Computed values

compound	case	method	remark	segregation energy ΔE_seg from a bulk Cu substitutional site (negative if bound) [eV]
Ti at the Σ5 (210)[001] symmetric tilt grain boundary in fcc Cu	substituting on the most compressed Cu site, one solute atom per 0.86 nm²	r2SCAN	this method missed its lab check	0.01